Crystal	Space group	Method	Enthalpy of formation [eV per atom]
KAg3Sn4Si6As12	R3m	r²SCAN+rVV10	-0.14